| formula | symmetry | system | method | remark | result | lab value |
|---|---|---|---|---|---|---|
| C10H10Cl4N2Zn | P21/c | - | rVV10 | doubtful | harmonic average of the effective mass of holes over crystal directions 4.281 mₑ | - |
| LiCa2RuO6 | I4/m | -0.8% uniaxial strain along [110] | PET-OMat-S (machine-learned potential) | - | average volume per atom 11 Å³/atom | - |
| CSi7 | P-4m2 | - | GFN1-xTB (tight binding) | - | min. optical phonon freq. at Γ (imag. as negative) 115.6 cm⁻¹ | - |
| Ca2Ba2As2O | I4/mmm | - | SCAN0 | - | calculated Eg^dir 1.996 eV | - |
| PNO2F6 | C2/m | at 1 GPa | MACE-MPA-0+D3(BJ) (machine-learned potential) | - | average volume per atom 12 Å³/atom | - |
| GaNbO4 | C2/m | +1.5% uniaxial strain along [100] | DFT-PBEsol | - | strain energy 1.314 meV per atom; tension-positive uniaxial stress 2.401 GPa | - |
| Ga4Se4TeS | C2/m | constrained to the Sb4Se4TeS lattice | DFT-HSE06 | - | calculated Eg 0.0 eV | - |
| VMg2O3 | Immm | [010] axis strained uniaxially by -1% | DFT-PBEsol | - | average volume per atom 9 Å³/atom | - |
| C49 TiSi2 | Cmcm | - | PET-OMat-S (machine-learned potential) | - | formation energy from the elements -0.6 eV atom⁻¹ | TiSi2 (orthorhombic, Fddd): formation enthalpy = -42.9 kcal/mol |
| AlCuNiHf | P-3m1 | - | TM | - | density of electronic states g(E) within roughly 0.2 eV on either side of the Fermi level 0.468 states/eV per atom | - |
| NiPtFeTi | P4mm | constrained to the MnFePtNi lattice | DFT-r2SCAN | - | calculated Eg 0.0 eV | - |
| HgCu5 | P4/mmm | - | BEEF-vdW | - | formation energy from the elements 0.1 eV atom⁻¹ | - |
| Pb2Cd2SnSe5 | P-1 | P-1 order with 60% unlike pairs | SG4 | doubtful: the gap is so narrow that the bands may be crossed or inverted | calculated Eg 0.1 eV | - |
| In2CaSb | P4/mmm | - | DFT-HSE06 | doubtful | Fermi-surface average of vF 7.589 10⁵ m/s | - |
| V6Ta | I4/mmm | - | PET-MAD-S 1.6 (machine-learned potential) | - | single-crystal elastic constant C44 16.45 GPa; Poisson's ratio νH in the Hill approximation 0.406; polycrystalline longitudinal sound velocity 4.631 km/s; S-wave velocity of the polycrystalline material 1.845 km/s; θD from the mean sound velocity 256.7 K | - |
| AgPd2Mg | P4/mmm | - | DFT-PBEsol | - | single-crystal elastic constant C13 124.6 GPa; single-crystal elastic constant C33 158.4 GPa; single-crystal elastic constant C44 82.77 GPa; Poisson's ratio νH in the Hill approximation 0.340; polycrystalline longitudinal sound velocity 4.601 km/s; S-wave velocity of the polycrystalline material 2.267 km/s | - |